Calculated properties

arsenic trifluoride (AsF3) (No. 173) (under 4 GPa pressure) was studied in HSE06+BSE, where its binding energy E_bind of the lowest momentum-direct exciton equals 1.546 eV, its first bright exciton energy EX equals 5.697 eV and its 589 nm refractive index with excitonic contributions included equals 1.734.

Within PBEsol+DMFT, ZrMn2Zn3 (No. 123) is found to have a largest long-lived d-shell local moment in the paramagnetic state of 3.107 μB and a highest instantaneous on-site magnetic moment of the d electrons of 3.324 μB.

Mg2Zr4CN (No. 164) was studied in DFT-HSE06, where its D(E) averaged from about 0.2 eV below to about 0.2 eV above EF equals 0.404 states/eV per atom.

Sc2In2C (R-3m) was studied in PET-OMAD-S (machine-learned potential), where its volume per atom equals 19.6 A^3/atom.

ZrNbSe4 (No. 10) (uniaxial strain ∥ [001]: -1.5%) was studied in GFN1-xTB (tight binding) (remark: doubtful: it relaxed to a cell whose proportions differ from the given one's by over 8%), where its volume per atom equals 20.5 A^3/atom.

PbGeSi4N8 (No. 82) was studied in DFT-PBEsol, where its harmonic mean of the directional hole effective masses equals 1.425 m_0.

Within rSCAN, Cd3In (No. 221) (under biaxial strain of +2.4% in the (001) plane) is found to have a volume per atom of 23.4 A^3/atom.

Within DFT-r2SCAN, anatase TiO2 (I41/amd) (-1.5% uniaxial strain along [100], other dimensions held) (remark: doubtful: two programs disagree under PBEsol) is found to have a power reflection coefficient at 589 nm of 20.05 % and an extinction coefficient k at 193 nm of 1.063.

Within DFT-HSE06, AgNaIn2S4 (No. 121) is found to have an effective mass of electrons of 0.22 m_0.

BaIn4As2 (No. 12) was studied in N12 (remark: doubtful: it includes the strain energy of another functional's geometry), where its formation enthalpy equals -0.20 eV per atom.

KRhGeS4 (Imma) (on the lattice of AgRhGeS4) was studied in DFT-r2SCAN, where its average nearest-neighbor distance ⟨dNN⟩ equals 2.360 angstrom and its average K-site bond length (4 nearest neighbors) equals 2.565 angstrom.

Zr4Ti4Ag3Hg (No. 107) was studied in r²SCAN+SOC, where its calculated energy band gap equals 0.00 eV.

Ti3Au2In (No. 123) (under 4 GPa pressure) was studied in DFT-HSE06, where its calculated energy band gap equals 0.00 eV.

Within BLYP, Ti8Ru3Pd (No. 123) is found to have a D(E) averaged from about 0.4 eV below to about 0.4 eV above EF of 0.863 states/eV per atom.

Within PET-MAD-S 1.6 (machine-learned potential), Pt3AgIn2 (P4/mmm) is found to have a shear modulus (VRH average) of 41.03 GPa, a Hill-averaged Young's modulus of 112.2 GPa, an elastic modulus C11 of 180.6 GPa, an elastic modulus C12 of 122.0 GPa, an elastic modulus C13 of 119.4 GPa and an elastic modulus C33 of 183.1 GPa.

TiCu3 (No. 221) was studied in DFT-HSE06 (remark: doubtful: the run may have ended in a false, metastable or unconverged electronic or spin state), where its D(E) averaged from about 0.2 eV below to about 0.2 eV above EF equals 0.626 states/eV per atom and its near-EF spin polarization equals 36.32 %.

iridium monoboride (IrB) (No. 63) (under biaxial strain of -1.5% in the (010) plane) was studied in HSEsol, where its calculated energy band gap equals 0.00 eV.

cadmium dolomite (CdMgC2O6) was studied in DFT-PBEsol, where its formation enthalpy equals -1.78 eV per atom.

SnZnTe2 (No. 156) was studied in rev-vdW-DF2, where its lowest zone-centre optic mode frequency (negative when imaginary) equals 20.96 cm⁻¹.

Within r²SCAN+rVV10, SnMo2S8 (No. 12) is found to have a formation enthalpy of -0.35 eV per atom.

C16H10HgN4O2 (No. 2) (under 4.5 GPa pressure) was studied in rVV10, where its effective mass of electrons equals 0.62 m_0.

Cs2RbAsF6 (No. 225) (under biaxial strain of +2.4% in the (110) plane) was studied in DFT-HSE06, where its D_calc equals 4.088 g/cc, its average nearest-neighbor distance ⟨dNN⟩ equals 2.369 angstrom, its minimum distance from Rb to its nearest neighbors equals 2.701 angstrom, its longest Rb bond length in the first coordination shell equals 2.789 angstrom and its strain component in the direction normal to (110) equals -2.356 %.

BaZnPbGa2 (Imm2) was studied in r²SCAN+SOC, where its volume per atom equals 25.0 A^3/atom.

Within DFT-PBEsol, LiFeS2 (I-42d) is found to have a maximum spin magnetic moment on a single atom of 2.880 μB.

Within r²SCAN+D3(BJ), SrIn2O4 (R-3m) (on the lattice of SrBi2O4) (remark: doubtful: a control may not isolate what it is meant to, or may not be quite as described) is found to have an elastic modulus C44 of 30.32 GPa.

Na2ScTiS4 (No. 10) was studied in DFT-r2SCAN, where its near-EF spin polarization equals 99.57 % and its maximum spin magnetic moment on a single atom equals 0.800 μB.

CsSrSb (No. 194) was studied in DFT (LDA), where its incompressibility equals 29 GPa.

Within BEEF-vdW, TiNbPt10 (No. 12) is found to have a calculated energy band gap of 0.00 eV.

D0a TaNi3 (under biaxial strain of -1% in the (001) plane) was studied in DFT-r2SCAN, where its D(E) averaged from about 0.2 eV below to about 0.2 eV above EF equals 0.576 states/eV per atom, its strain energy per atom equals 3.142 meV atom⁻¹ and its half-trace of the in-plane stress tensor (compression negative) equals -4.077 GPa.

Within PBEsol+D3(BJ), CsRb3Na2Li2Te4 (No. 42) (remark: doubtful: it includes the strain energy of another functional's geometry) is found to have a formation enthalpy of -1.11 eV per atom.

Within DFT-HSE06, Ag3Sn (Fm-3m) (on the lattice of Pd3Sn) is found to have a calculated energy band gap of 0.00 eV. As measured, unstrained Ag3Sn (Pmmn) has a band gap of 0 eV (a metal, no gap).

Ir3Ge (No. 225) was studied in SevenNet-l3i5 (machine-learned potential), where its formation enthalpy equals 0.16 eV per atom.